First-principles data

[LDA] ordered AlTeBr₀.₂₅Cl₀.₂₅I₀.₅ (P1) (remark: doubtful: it includes the strain energy of another functional's geometry): enthalpy of mixing ΔH_mix from the Cm end members Al₂Te₂ClI and Al₂Te₂BrI = 0.349 meV per atom